Computed values

the wet-etch step in which HF in water breaks the Si-O bond of the SiO2 cluster model SiF3-OSi(OH)3 (1 further explicit water, [etchant] = 1 M, associative path, not the lowest found) was studied in ωB97M-V/C-PCM//B3LYP-D4 (remark: this method missed its lab check; a structure keeps a stray imaginary mode), where its Gibbs energy barrier at 25 °C (largest rise from the reactants or any minimum reached first) equals 48.6 kJ/mol.

the reaction AlH3(N(CH3)3)* → AlH2(N(CH3)3)* + H* on Al-terminated Al3Ti(110) precovered with 7.1 Br per nm² (lateral cell area: 1.4 nm²) was studied in rev-vdW-DF2 (remark: this method missed its lab check on clean surfaces' barriers; the layer has a lower arrangement that the search missed; the surface itself rearranges; the layer rearranges into a higher form than its reference, and a lower one may exist; the search may have missed a lower arrangement of the layer; may include a further rebuilding of the surface; it binds differently on the clean surface), where its energy of the transition state less that on the clean surface, both relative to the gas equals 0.51 eV.

Within r²SCAN+rVV10, SiMe3Cl adsorbed on fluorinated α-Al2O3(1-102), with 8.2 terminal F and 8.2 bridging F per nm² (molecular adsorbate, areal density 0.82 nm⁻²) (remark: not checked against measurements; the surface is metastable, as it has a lower form; a bond of the surface opens) is found to have an adsorption energy (negative if bound) of -1.22 eV.

A C atom (bonded to 3 H and C; one of 3 alike) of intact adsorbed tBuCOOH on bare Co(0001) surface (surface concentration Γ = 1.19 nm⁻²) was studied in PBEsol ΔSCF on r²SCAN+rVV10 geometries (remark: not checked against measurements; the hole is probably overscreened in this small cell; a charge-transfer final state, so the main line may lie higher), where its core-level C 1s binding-energy shift (relative to C bonded to 3 H and C in gaseous tBuCOOH, a mean over 3 such atoms, after adding the adsorbate-free surface's work function) equals 0.30 eV.

Within rev-vdW-DF2//r²SCAN+rVV10, the reaction Hf* + 4 F* + 3 H2(g) → Hf vacancy + HfH3F(g) + 3 HF(g) at a top Hf atom (originally bonded to 6 F; already out on the surface, 6.3 Å from its lattice site) on fluorinated (-111) facet of m-HfO2 carrying 18.3 F per square nanometre (restructured surface, 1.31 nm² supercell) (remark: r2SCAN+rVV10 missed its lab check on which materials etch; the surface has many rebuilt forms, and lower ones may exist; the surface is metastable, as it has a lower form) is found to have an overall reaction energy per atom removed of 8.84 eV.

Within DD-r²SCAN, Zr_Si–O_i in quartz (silicon dioxide) in P3221 (μ_tot(q = 0) = 0 μB, μ_tot(q = -1) = 1 μB) (remark: a lower electronic state was found; such values missed their lab check) is found to have a relaxation energy (charge 0, from the geometry of charge -1) of 3.39 eV, a Huang Rhys factor (charge 0, from the geometry of charge -1) of 81, an effective phonon energy (charge 0, along the 0/-1 configuration coordinate) of 39 meV, a relaxation energy (charge -1, from the geometry of charge 0) of 5.57 eV, a Huang Rhys factor (charge -1, from the geometry of charge 0) of 110 and an effective phonon energy (charge -1, along the 0/-1 configuration coordinate) of 47 meV.

Within r²SCAN+rVV10, the reaction Zr* + 4 F* + 3 H2(g) → Zr vacancy + ZrH3F(g) + 3 HF(g) at a top Zr atom (originally bonded to 6 F) on amorphous ZrF4 (1.39 nm² cell) (remark: this method missed its lab check on which materials etch; one site of one small amorphous model) is found to have an overall reaction energy per atom removed of 10.08 eV.

Within r²SCAN+rVV10, one triplet O2 molecule in glassy ZrO2 (energetically preferred site in one glass model, centered 2.18 Å from the nearest atom of the unperturbed network, closest approach O–O at 2.39 Å, guest at rest) (remark: a learned potential made the glass; the search can miss sites where the gas takes an electron or reacts) is found to have a harmonic wavenumber of the guest with the glass held still (highest mode) of 1450 cm-1, a harmonic wavenumber of the guest with the glass held still (2nd highest mode) of 270 cm-1, a harmonic wavenumber of the guest with the glass held still (3rd highest mode) of 270 cm-1, a harmonic wavenumber of the guest with the glass held still (4th highest mode) of 190 cm-1, a harmonic wavenumber of the guest with the glass held still (5th highest mode) of 150 cm-1 and a harmonic wavenumber of the guest with the glass held still (6th highest mode) of 110 cm-1.